Simulation summary

Formula  Space group  Case  Functional  Remark  Result
MgHgIn4S8  F-43m  +4.5% biaxial strain in the (110) plane  DFT (r2SCAN)  -  theoretical density 4.601 g cm⁻³; nearest-neighbor distance averaged over all atoms 2.598 Å; minimum distance from Mg to its nearest neighbors 2.513 Å; maximum first-shell Mg–neighbour separation r$_{max}$ 2.608 Å; lattice strain perpendicular to the (110) planes -3.335 %
Bi1 O6 Sc1 Ti2  #146  -  DFT-PBEsol  -  theoretical density 6.362 g cm⁻³; nearest-neighbor distance averaged over all atoms 2.040 Å; cell length a 5.404 Å; c 13.80 Å; mean Ti-site bond distance (CN = 6) 2.029 Å
Cd1 P2 Ti1  #160  -  DFT-PBEsol  -  theoretical density 4.053 g cm⁻³; nearest-neighbor distance averaged over all atoms 2.370 Å; cell length a 4.127 Å; c 18.52 Å; d$_{avg}$ (P site to first-shell neighbours) 2.785 Å
Br1 Mn2 N1  #166  -  DFT-PBE  not the ground state  theoretical density 6.210 g cm⁻³; nearest-neighbor distance averaged over all atoms 2.253 Å; cell length a 3.278 Å; c 17.57 Å; mean Br-site bond distance (CN = 6) 2.844 Å